Simulation summary

When the (11-20) surface of LaPd2Ga [R-3m] (13.1 Å film) is calculated with PBEsol, the density of states within about 0.2 eV of the Fermi energy is 0.584 states/eV per atom.
When Al1 Pd1 Y4 Zn2 (10$\bar{1}$0) [R$\bar{3}$m, No. 166] (4.3 Å thick layer) is calculated with LDA, the density of states within about 0.2 eV of the Fermi energy is 1.273 states/eV per atom.
When Cu5 Sc6 Zn1 (0 1 0) [Cmmm, No. 65] (6.8 Å thick layer) is calculated with PBEsol (remark: doubtful), the density of states within about 0.2 eV of the Fermi energy is 0.964 states/eV per atom.
When Co1 Ge1 Si1 Ti1 [Pmn2$_1$, No. 31] is calculated with WC, the density of states within about 0.2 eV of the Fermi energy is 0.550 states/eV per atom.
We ran r2SCAN on a slab model of the (10$\bar{1}$0) surface of Co1 Ga3 Zr2 (thickness ≈ 9 Å, indices referred to the ordered cell, Si substituted for the outermost Ga) and found that its density of states within about 0.2 eV of the Fermi energy is 0.837 states/eV per atom.
We ran r2SCAN on a (101) film of Mg5PdAg4 (about 13 Å thick ({510} on the underlying cubic axes)) and found that its density of states within about 0.2 eV of the Fermi energy is 0.302 states/eV per atom.
When Mg1 Zr2 (10$\bar{1}$1) [C2/m, No. 12] (10.9 Å thick layer) is calculated with r2SCAN, the density of states within about 0.2 eV of the Fermi energy is 0.924 states/eV per atom.
When Mg2 Pd3 Zn4 (0 1 0) [C2/m, No. 12] (3.9 Å thick layer) is calculated with optB88-vdW, the density of states within about 0.2 eV of the Fermi energy is 0.378 states/eV per atom.
When Cu1 Pd1 Sn1 [I4/mmm, No. 139] is calculated with PBEsol, the density of states within about 0.2 eV of the Fermi energy is 0.339 states/eV per atom, the isotropic shear modulus μ (Hill approximation) is 36.22 GPa, the isotropic Young's modulus in the Voigt–Reuss–Hill (VRH) scheme is 99.60 GPa, the c$_{11}$ is 160.3 GPa, the c$_{12}$ is 128.0 GPa and the c$_{13}$ is 113.5 GPa.
We ran r2SCAN on the (10-10) surface of Pt3SeTe5 [P31m] (18.1 Å film) and found that its density of states within about 0.2 eV of the Fermi energy is 0.315 states/eV per atom.
When Y2PdGe [P21/m] is calculated with HSEsol, the density of states within about 0.2 eV of the Fermi energy is 0.163 states/eV per atom.
When Cu4 Pt3 (1 0 0) [I4/mmm, No. 139] (4.1 Å thick layer) is calculated with r2SCAN, the density of states within about 0.2 eV of the Fermi energy is 0.779 states/eV per atom.
When Y3Fe2B2N3 [I4/mmm] is calculated with optB86b-vdW+SOC, the density of states within about 0.2 eV of the Fermi energy is 0.256 states/eV per atom, the maximum local spin moment is 1.366 μ_B and the magnitude of the largest atomic orbital magnetic moment is 0.050 μ_B.
We ran HSE03 on Co1 Te1 Y3 (1 1 0) [P2$_1$/m, No. 11] (13.8 Å thick layer) and found that its density of states within about 0.2 eV of the Fermi energy is 0.740 states/eV per atom.
We ran PBEsol on Ag1 Au1 Mn1 [I4mm, No. 107] and found that its density of states within about 0.2 eV of the Fermi energy is 0.316 states/eV per atom, its average electron speed at the Fermi level is 7.674 10⁵ m/s, its spin polarisation near the Fermi level is -5.82 % and its maximum local spin moment is 3.906 μ_B.
When Cu1 Nb5 (1 1 0) [P4/mmm, No. 123] (4.7 Å thick layer) is calculated with PBEsol, the density of states within about 0.2 eV of the Fermi energy is 1.315 states/eV per atom.